DFT results

With PET-MAD-S 1.6 (machine-learned potential), we obtain for ordered Sn0.5Ge0.5O2 in P2/c (+1% biaxial strain in the (001) plane) a volume of 10.6 Å³ per atom.